First-principles data

r2SCAN+rVV10 gives triclinic C40H20F8N4O8 (P-1) a formation energy of -0.38 eV/atom. r2SCAN+rVV10 predicts that monoclinic Rb2Y2PuS6 (C2/m) has a formation energy of -2.07 eV/atom. r2SCAN+rVV10 gives monoclinic KTlAgCl6 (C2) a formation energy of -1.12 eV/atom. r2SCAN+rVV10 predicts that monoclinic Er2ScIn3Te6 (C2/m) has a formation energy of -1.07 eV/atom. r2SCAN+U gives orthorhombic Am2TiO3 (Immm) a formation energy of -2.81 eV/atom. r2SCAN+rVV10 predicts that rhombohedral Bi16Te3 (R-3m) has a formation energy of -0.07 eV/atom. r2SCAN predicts that warwickite-type MgGaO(BO3) has a formation energy of -2.58 eV/atom. r2SCAN gives orthorhombic Ni3GeAs (Pmmn) a formation energy of -0.23 eV/atom. r2SCAN predicts that orthorhombic Sc3ZrSi8 (Pmm2) has a formation energy of -0.55 eV/atom. r2SCAN predicts that trigonal MnCuSb2 (P-3m1) has a formation energy of -0.07 eV/atom. r2SCAN+U predicts that monoclinic ZnNiF5 (P21/c) has a formation energy of -2.14 eV/atom. r2SCAN+U predicts that orthorhombic ZnMnSnO4 (Imma) has a formation energy of -1.88 eV/atom. r2SCAN gives LiPtBe4 (F-43m) a formation energy of -0.45 eV/atom. r2SCAN gives trigonal Sr2PdIn6 (P-3m1) a formation energy of -0.50 eV/atom. r2SCAN gives tetragonal Mg2PtAg (P4/mmm) a formation energy of -0.56 eV/atom. r2SCAN gives monoclinic InGa2CrSe6 (C2/c) a formation energy of -0.67 eV/atom. r2SCAN gives monoclinic La2HfO5 (C2/c) a formation energy of -3.75 eV/atom. r2SCAN predicts that Zr2TaMo3 (R-3m) has a formation energy of -0.13 eV/atom. r2SCAN+rVV10 gives monoclinic Tl2ZnBr4 (P21/m) a formation energy of -1.00 eV/atom. r2SCAN+U predicts that CaCu3Ga2Ru2O12 (Pn-3) has a formation energy of -1.58 eV/atom. r2SCAN+rVV10 predicts that MgIn2Se4 (Fd-3m) has a formation energy of -0.91 eV/atom. r2SCAN+U predicts that triclinic MgW4O12 (P1) has a formation energy of -2.22 eV/atom. r2SCAN gives monoclinic ScZrSn2 (P2/c) a formation energy of -0.59 eV/atom. r2SCAN gives Fe2Pt5 (C2/c) a formation energy of -0.24 eV/atom. r2SCAN+rVV10 predicts that monoclinic Li3Sm2DyTe6 (C2/m) has a formation energy of -1.53 eV/atom. r2SCAN+rVV10 gives C17H17NO5 (P-1) a formation energy of -0.27 eV/atom. r2SCAN predicts that orthorhombic LaNi2Ga4 (Pnma) has a formation energy of -0.57 eV/atom. r2SCAN predicts that tetragonal ZrGa2Al (P4/mmm) has a formation energy of -0.48 eV/atom. r2SCAN predicts that orthorhombic CeCu2Al5 (Immm) has a formation energy of -0.40 eV/atom. r2SCAN gives monoclinic Sc8CoNi2 (C2/m) a formation energy of -0.24 eV/atom. r2SCAN+rVV10 predicts that monoclinic Sr3AsP (C2/c) has a formation energy of -1.21 eV/atom. r2SCAN predicts that Pd5AgSe (P4/mmm) has a formation energy of -0.14 eV/atom.